[DFT-PBEsol] Co_3 on H-terminated Ge(100)-(2×1), one H per dimer atom, lowest-energy motif found, surface reactions not excluded (remark: the same calculation in r2SCAN+rVV10 missed its lab check; an atom lies within the surface; it reacts with the surface, and a lower structure may well be missing): formation energy per atom with respect to bulk metal = 1.50 eV, cohesive energy per atom of the adsorbed cluster, including its bonding to the surface, vs. free atoms (positive = bound) = 4.32 eV
[rev-vdW-DF2] a 6-atom Zn cluster on a free monolayer of MoS2, with one top S in 16 missing, lowest form found, unreacted with the surface (remark: the same calculation in r2SCAN+rVV10 missed its lab check; a larger cell may hold a lower, longer shape): formation energy per atom with respect to bulk metal = 0.60 eV, cohesive energy per atom of the adsorbed cluster, including its bonding to the surface, vs. free atoms (positive = bound) = 0.51 eV
[r2SCAN+rVV10] clean ZrN(100) surface with an adsorbed Pd_5 cluster, most stable structure located, not reacted with the substrate (remark: this method missed its lab check; the program warned about an electronic state; this method wrongly makes the bulk metal magnetic): formation energy per atom with respect to bulk metal = 0.45 eV
[rev-vdW-DF2] a 3-atom Ta cluster on bare β-Si3N4(0001), lowest form found, unreacted with the surface (remark: the same calculation in r2SCAN+rVV10 missed its lab check; rests on an intact structure that is metastable against reacting with the surface; the surface is metastable, as it has a lower form): formation energy per atom with respect to bulk metal = 0.59 eV, cohesive energy per atom of the adsorbed cluster, including its bonding to the surface, vs. free atoms (positive = bound) = 7.66 eV
[r2SCAN+rVV10] Ti_5/m-HfO2(-111) (clean surface), most stable structure located, not reacted with the substrate (remark: this method missed its lab check; the flat form isn't level): formation energy per atom with respect to bulk metal = 1.21 eV, cohesive energy per atom of the adsorbed cluster, including its bonding to the surface, vs. free atoms (positive = bound) = 3.66 eV